Computed values

vacant Si site near the interface of SiO2 on 4H-SiC(11-20), in 4H-SiC, 6.8 Å from interface 1, site coordinated by 4 C by DFT-HSE06 (remark: one site in one model; the defect moves or rebonds away from this site; this method missed its lab check) → vertical charge transition level (charge +2 to +1) above the valence-band maximum of 4H-SiC 1.56 eV, Franck-Condon relaxation energy in charge state +1 after the vertical transition from +2 0.35 eV, vertical charge transition level (charge +1 to +2) above the valence-band maximum of 4H-SiC 0.83 eV, Franck-Condon relaxation energy in charge state +2 after the vertical transition from +1 0.37 eV, ΔQ between the relaxed geometries of charge states +2 and +1 0.7 amu^½ Å
interstitial C defect in the near-interface region of an Al2O3/4H-SiC(0001) stack, 0.6 Å into the amorphous Al2O3 from interface 2, the C face, (000-1), of 4H-SiC against Al2O3, bonded to 1 C + 1 O at charge +2, bonded to 1 Al + 1 C + 1 O at charge -4 by DFT-HSE06 (remark: one site in one model; a metastable level; includes a wider rearrangement of the stack; not converged with the cell's size; this method missed its lab check; includes rebonding) → vertical charge transition level (charge -3 to -4) above the valence-band maximum of 4H-SiC 2.80 eV, Franck-Condon relaxation energy in charge state -4 after the vertical transition from -3 1.31 eV, vertical charge transition level (charge -4 to -3) above the valence-band maximum of 4H-SiC 0.64 eV, Franck-Condon relaxation energy in charge state -3 after the vertical transition from -4 0.85 eV, ΔQ between the relaxed geometries of charge states -3 and -4 5.0 amu^½ Å